| formula | system | theory | remark | energy relative to the polar Pca21 film [meV per formula unit] |
|---|---|---|---|---|
| vacancy-compensated Gd-doped HfO2 in the antipolar Pbca structure, 6.25% Gd on cation sites, 1.56% V_O on O sites | Hf30Gd2O63 SQS supercell, one configuration, matched to the polar phase's (111) plane at -3% biaxial strain, own lowest-energy orientation | LDA | not checked against measurements | -11.7 |
| Sc-substituted polar orthorhombic HfO2 with Sc on 12.5% of cation sites and 3.12% of the O sites vacant to compensate it | Hf28Sc4O62 SQS supercell, one configuration, matched to the polar phase's (111) plane at 0% biaxial strain, own lowest-energy orientation | LDA | not checked against measurements | 0.0 |
| O-deficient, Y-doped monoclinic HfO2 (P21/c), 6.25% of cation sites holding Y and 1.56% of O sites empty for charge neutrality | Hf30Y2O63 SQS supercell, one configuration, matched to the polar phase's (001) plane at +1% biaxial strain, own lowest-energy orientation | r2SCAN+rVV10 | not checked against measurements | -31.9 |
| tetragonal (P42/nmc) HfO2 with In on 6.25% of the cation sites and compensating vacancies on 1.56% of the O sites | clamped to the polar phase's (111) plane at -2% biaxial strain, in its own lowest orientation, one quasi-random Hf30In2O63 cell | r2SCAN+rVV10 | this method missed its lab check; the tetragonal cell is distorted, and is tetragonal only on average | 17.1 |
| tetragonal (P42/nmc) ZrO2 with Ce on 12.5% of the cation sites | clamped to the polar phase's (111) plane at 0% biaxial strain, in its own lowest orientation, one quasi-random Zr28Ce4O64 cell | r2SCAN+rVV10 | this method missed its lab check | 8.9 |
| polar orthorhombic (Pca21) Hf0.5Zr0.5O2 with N on 3.12% of the anion sites and compensating vacancies on 1.56% of the O sites | clamped to the polar phase's (001) plane at 0% biaxial strain, in its own lowest orientation, one quasi-random Hf16Zr16O61N2 cell | r2SCAN+rVV10 | not checked against measurements | 0.0 |
| Ce:HfO2 in the antipolar Pbca phase, 12.5 cation% Ce | Hf28Ce4O64 SQS supercell, one configuration, matched to the polar phase's (001) plane at -2% biaxial strain, own lowest-energy orientation | r2SCAN+rVV10 | not checked against measurements | -38.4 |
| La-substituted polar orthorhombic ZrO2 with La on 6.25% of cation sites and 1.56% of the O sites vacant to compensate it | Zr30La2O63 SQS supercell, one configuration, matched to the polar phase's (111) plane at -1% biaxial strain, own lowest-energy orientation | HSE06 on r2SCAN+rVV10 geometries | not checked against measurements | 0.0 |
| antipolar orthorhombic Pbca ZrO2 with an uncompensated oxygen-vacancy concentration of 1.56% of O sites | constrained to polar-phase (111) (ε_biaxial = +2%), own most stable orientation, Zr32O63 per cell | r2SCAN+rVV10 | not checked against measurements | -4.3 |
| P42/nmc tetragonal Hf0.5Zr0.5O2, Mg on 6.25% of cation sites, compensating O vacancies on 3.12% of O sites | Hf15Zr15Mg2O62 SQS supercell, one configuration, matched to the polar phase's (001) plane at 0% biaxial strain, own lowest-energy orientation | r²SCAN | the same calculation in r2SCAN+rVV10 missed its lab check | 12.4 |
| ZrO2:N in the monoclinic P21/c phase, N on 3.12% of the anion sublattice, compensating V_O on 1.56% of sites | constrained to polar-phase (001) (ε_biaxial = -2%), own most stable orientation, Zr32O61N2 per cell | HSE06 on r2SCAN+rVV10 geometries | not checked against measurements | -53.0 |
| polar orthorhombic (Pca21) HfO2 with uncompensated vacancies on 1.56% of the O sites | clamped to the polar phase's (001) plane at 0% biaxial strain, in its own lowest orientation, Hf32O63 cell | HSE06 on r2SCAN+rVV10 geometries | not checked against measurements | 0.0 |